compound; system; functional; B 2p weight in the hole orbital created by vertical ionization [%]; B 2s weight in the hole orbital created by vertical ionization [%]; O 2p weight in the hole orbital created by vertical ionization [%]; H 1s weight in the hole orbital created by vertical ionization [%]; vacated-MO fraction outside the free atoms' occupied AO shells (vertical ionization) [%]; rms radius of the orbital vacated by ionization without geometry relaxation [Å]
gaseous BH(OtBu); name: (tert-butoxo)hydridoboron; ωB97M-V//ωB97X-D3(BJ); 49; 21; 10; 6; 9; 1.5
gaseous BH(OiPr); name: hydrido(isopropoxo)boron; ωB97M-V//ωB97X-D3(BJ); 52; 22; 10; 6; 9; 1.4